Simulation summary

When ScV6Sn6 [P6/mmm] is calculated with r²SCAN, the field gradient Vzz (Sc) is -1.20 ×10²¹ V/m², the field gradient's asymmetry (Sc) is 0.00, the quadrupole coupling size (Sc) is 6.41 MHz, the highest NQR line (Sc) is 1.37 MHz, the field gradient Vzz (V) is -6.47 ×10²¹ V/m² and the field gradient's asymmetry (V) is 0.89.

When Rh3Pt5 [I-4m2] is calculated with r²SCAN, the nearest neighbours (Rh–Pt) is 2.72 Å, the nearest neighbours (Rh–Rh) is 2.72 Å and the nearest neighbours (Pt–Pt) is 2.74 Å.

We ran r²SCAN on ordered BaGe0.5Si0.5 [Amm2] and found that its resistivity times mean free path along worst axis is 113 ×10⁻¹⁶ Ω m².

When WMoTeSe3 [P-6m2] is calculated with r2SCAN+rVV10, the elastic constant (C11) is 180 GPa, the elastic constant (C12) is 40.3 GPa, the elastic constant (C13) is 11.2 GPa, the elastic constant (C33) is 47.3 GPa and the elastic constant (C44) is 16.2 GPa.

We ran r2SCAN+SOC on C5H10BrN3O [P-1] and found that its valence spin splitting is 0.00 meV, its valence spin splitting coefficient α is 0.00 eV Å, its conduction spin splitting is 0.00 meV and its conduction spin splitting coefficient α is 0.00 eV Å.

We ran r2SCAN+U on KMnMo2O8 [P-1] and found that its electron mass (at 7° from [01−1]) is 8.1 m_e and its electron mass (at 17° from the normal to the bc plane) is 18 m_e.

We ran r2SCAN+rVV10 on NaYTeS [R3m] and found that its band centre from the valence band top (filled shells, S 3p) is -2.92 eV.

When YNbGe [I4/mmm] is calculated with r²SCAN, the log moment slope with log volume is -0.03 and the hydrostatic bulk modulus is 105 GPa.